DFT results

Formula & Theory & Remark & Result \\
\hline
Σ3(111) GB in Mo with O segregated to the large-volume substitutional site in a 2-fold supercell & HSE06 (our DFT code, on a learned potential's structure, coarse mesh) & - & mean segregation energy ΔE$_{seg}$ per point defect -2.25 eV; grain boundary energy per unit area 1.38 J/m^2 \\
a-Ti$_{0.50}$Si$_{0.50}$/Si contact sample #7 with Si-site C in the film (site #11, neighbors 7 × Ti, 2 × Si) & r²SCAN (VASP, relaxed, k points: 4) & - & segregation energy E$_{seg}$ from the bulk -0.45 eV; ΔΦ$_{Bn}$ 0.05 eV; dopant-induced volume change ΔV -1.53 Å3 \\
O2 on Ti(0001), with oxygen at 3/4 ML & BEEF-vdW (VASP, free layers: 3, layers: 6) & - & energy barrier for O$_{2}$ dissociation 0.00 eV; energy change on dissociative chemisorption of O$_{2}$ -9.17 eV; work function Φ before O$_{2}$ reaches the surface 5.03 eV \\
Si hopping along Si⁰-Si³⁺-O at a rough Si(001)/SiO2 interface (entry 25: Si-Si 2.37 Å, Si-O-Si 141°) & HSE06 & - & E$_{f}$ (relative to the atom in c-Si) 3.50 eV; reaction energy of the hop 0.04 eV; migration energy 1.55 eV \\
H hopping along Si⁰-Si²⁺-O at a thick Si(001)/SiO2 interface, model G (entry 29: Si-Si 2.33 Å, Si-O-Si 138°) & HSE06 & - & E$_{f}$ (relative to the atom in c-Si) -0.01 eV \\
oxygen on Rh(111), after 1000 L of O2 at 250 K & kinetic Monte Carlo on the mean of r²SCAN and BEEF-vdW & - & oxygen surface coverage 0.50 ML \\
oxygen on a monolayer of Ir on Ir on Pd(111) at +0.6% strain & r²SCAN (VASP, free layers: 2, layers: 4) & - & adsorption energy ΔE_O at θ = 1/4 ML -1.70 eV \\
Ge diffusion step at the (110) Si/SiO$_{2}$ boundary (structure D, path Si³⁺→O→Si⁴⁺, across #28, Si-O-Si = 158°) & HSE06 & - & E$_{f}$ (relative to the atom in c-Si) 4.39 eV; reaction energy of the hop -0.170 eV; migration energy 0.34 eV \\
P for Ge in the film (site 1, with 3 Ti and 2 Si as neighbours) at a contact of amorphous Ti0.62(Si,Ge)0.38 on Si0.5Ge0.5, sample 1 & HSE06 + SOC & - & segregation energy E$_{seg}$ from the bulk -1.81 eV; ΔΦ$_{Bn}$ -0.119 eV \\
O/Os/Pt/Os(0001) at +2% strain & r²SCAN (VASP, free layers: 2, k points: 12, layers: 4) & - & adsorption energy ΔE_O at θ = 1/4 ML -3.14 eV; adsorption-induced work-function shift ΔΦ at θ = 1/4 ML -0.15 eV \\
Al-doped a-Ti$_{0.50}$Si$_{0.50}$/Si contact (wide-cell sample 3, dopant on Si site 3 in plane 5, with 4 Si neighbors) & r²SCAN (our DFT code, on VASP's structure) & - & segregation energy E$_{seg}$ from the bulk -0.75 eV; ΔΦ$_{Bn}$ 0.377 eV \\
insertion of Al(CH$_{3}$) into the H$_{3}$CH$_{2}$Si–NH$_{2}$ bond & CCSD(T) (Psi4, basis: cc-pV(T+d)Z) & - & ΔE of reaction -147.07 kJ/mol \\
substitutional Sb on Si site 2 (2 Ge and 2 Si neighbors) in layer 1 of the a-Ti$_{0.50}$(Si,Ge)0.50/Si$_{0.5}$Ge$_{0.5}$ interface (sample 11) & r²SCAN (VASP, relaxed, k points: 4, spin orbit: False) & - & segregation energy E$_{seg}$ from the bulk -1.04 eV; ΔΦ$_{Bn}$ -0.500 eV; dopant-induced volume change ΔV 10.1 Å3 \\
arsenic diffusion step along a linkage running from Ge at the Si(III) position through NH at the O position to Si(IV) at the interface between Si(111) and SiO$_{2}$ (model A, across 33, 149° Si–O–Si angle), strained by -2.5% & HSE06 & - & E$_{f}$ (relative to the atom in c-Si) 2.66 eV; reaction energy of the hop 1.05 eV \\
Ru (20$\bar{2}$1) grain boundary with O at interstitial site 1, substitutional C at the loose site and substitutional S at the tight site & LDA (SIESTA, on a learned potential's structure, single-ζ) & - & specific resistance γ$_{R}$ 0.991 fΩ m² \\
Σ11(332) grain boundary in Cu with substitutional S at the loose site & LDA (VASP, on a learned potential's structure, mesh ang: 32) & - & mean segregation energy ΔE$_{seg}$ per point defect -0.46 eV \\
Pb diffusion hop along the Si⁰–Ge–O path, with Ge substituting for Si³⁺, in Si(001)/SiO$_{2}$ interface model A (entry 2: Si–Si bond length 2.33 Å, Si–O–Si bond angle 124°) & HSE06 & the structure didn't stay intact & reaction energy of the hop -1.35 eV \\
(HO)$_{3}$Si–OH species & ωB97M-V (Psi4, def2-TZVPD, basis: jun-cc-pV(Q+d)Z) & - & BDE(Si–O) 5.934 eV \\
B for Si in plane 3 (site 1, with 4 Si as neighbours) at a contact of amorphous Co0.50Si0.50 on Si, sample 3 & a tunnelling model on HSE06 + SOC & - & decimal logarithm of the specific contact resistivity in ohm cm² -9.29 \\
substitutional P on Si site 1 of plane 2, with 4 Si nearest neighbors, in sample 3 of an amorphous Ni$_{0.50}$Si$_{0.50}$ contact to Si & HSE06 + SOC & - & segregation energy E$_{seg}$ from the bulk -1.16 eV; ΔΦ$_{Bn}$ -0.654 eV \\
In-for-Ge substitution on the amorphous side of the Ti$_{0.33}$(Si,Ge)0.67/Si$_{0.5}$Ge$_{0.5}$ junction (sample 3, site 6, local environment: 3 Ti, 1 Ge, 2 Si) & r²SCAN & - & dopant-induced volume change ΔV -0.210 Å3; remaining energy difference once the dopant is removed 0.00018 eV; absolute residual volume change after dopant removal 0.10 Å3 \\
substitutional Sb on Si site 1 of plane 2, with 4 Si nearest neighbors, in sample 1 of an amorphous Ti$_{0.50}$Si$_{0.50}$ contact to Si & r²SCAN (VASP, relaxed) & - & segregation energy E$_{seg}$ from the bulk -0.7 eV; ΔΦ$_{Bn}$ -0.043 eV; dopant-induced volume change ΔV 10.1 Å3 \\
Σ5(310) boundary in Cu with C segregated to interstitial position 1 and to the small-volume substitutional position & PET-MAD (a learned potential) & - & mean segregation energy ΔE$_{seg}$ per point defect -0.33 eV; grain boundary energy per unit area 0.42 J/m^2; excess volume 0.678 angstrom \\
Be diffusion in a-SiO$_{2}$ via O–Ge–O (Ge at the Si⁴⁺ position, model E, around site 141, ∠Si–O–Si = 164° and 120°) & HSE06 & - & E$_{f}$ (relative to the atom in c-Si) -1.04 eV; migration energy 0.94 eV \\